{"formula": "V_As centre in the near-interface region of Al2O3 on cation-terminated In0.5Ga0.5As(001)", "case": "4.9 Å into the In0.5Ga0.5As from interface 1, the upper cation-terminated (001) face of In0.5Ga0.5As against Al2O3, site bonded to 2 Ga + 2 In", "xc": "TASK", "remark": "one site in one model; includes a wider rearrangement of the stack; the same calculation in HSE06 missed its lab check", "transition level above valence band of In0.5Ga0.5As (+1/-1) [eV]": 0.57}